Simulation summary

Al₂NbNi₈Ta (space group P4̄m2) by PET-OMat-S (machine-learned potential) → energy of mixing from NbNi4Al and TaNi4Al in the F-43m structure -0.248 meV/atom